Computed values

amorphous Si3N4 with 4.3 NH2 and 4.3 NH per nm², bis(ethylcyclopentadienyl)ruthenium adsorbed on a full inhibitor layer of octylphosphonic acid (bound by OctPO3H2 + NH2* → PC8H18O3* + NH3; 4.3 per nm²), 1.16 nm² cell | transition-state theory on ωB97M-V//r²SCAN+rVV10 (remark: not checked against measurements; one patch of a glass that a learned potential made; the slab has a lower form; with estimated vibrations) | log10 k_des (k_des in s⁻¹) for desorption of the intact molecule at 150 °C 10.9 | log10 k_des (k_des in s⁻¹) for desorption of the intact molecule at 250 °C 12.3
pristine Mo(110), reaction Si(OH)(OtBu)3 → Si(OtBu)3* + OH* (Si(OH)(OtBu)3 = tris(tert-butoxy)(hydroxy)silane) at a full inhibitor layer of (dimethylamino)trimethylsilane (bound by SiMe3(NMe2) → SiC5H14N* + ½ H2; 2.0 per nm²), 1.54 nm² supercell, gas pressure 10 Pa | transition-state theory on r²SCAN+rVV10 (remark: not checked against measurements; a product has no bond to the surface, and might desorb; from a constrained structure, not a true saddle; other bonds change too; the inhibitors move aside, over an unknown barrier; with estimated vibrations) | log10 of net reaction events per site per second at 150 °C, disregarding competing reactions -16.1 | log10 of net reaction events per site per second at 250 °C, disregarding competing reactions -13.7 | log10 of net reaction events per site per second at 350 °C, disregarding competing reactions -12.1